Task: estimate the PET-MAD-S 1.6+D3(BJ) (machine-learned potential) result for In₃GaSe₃S in P3m1, No. 156 (-3% biaxial strain in the (0001) plane) (remark: without LO-TO splitting).
Answer: highest-frequency Γ mode without LO–TO splitting 308 cm-1